With PBEsol, we obtain for Re₃P (#121) a cell volume per atom of 13.8 Å³ per atom. Calculations on ScGa3Al4N8 (Cm) with MACE-MPA-0 (machine-learned potential) yield a Hill shear modulus of 93.18 GPa, an E_VRH of 235.5 GPa, a Poisson's ratio (Hill) of 0.264, an isotropic aggregate VP of 8.243 km/s, a transverse acoustic velocity vT in polycrystalline form of 4.668 km/s and a Debye temperature from elastic wave velocities of 684.5 K. Calculations on GaS (#187) with PBE+D3(BJ) (remark: without LO-TO splitting) yield a highest phonon wavenumber at q = 0 (without LO–TO splitting) of 360 cm^-1. When GaS (β, P63/mmc) is measured, the highest zone-centre phonon is 359.9 cm⁻¹ (298 K, A1g mode, Raman). Calculations on ordered In₀.₇₅Al₀.₂₅As (#8) (+2% axial strain along [100] at fixed cross-section) with PBE yield a strain energy of 3.114 meV per atom and a σ (uniaxial, tension positive) of 1.974 GPa.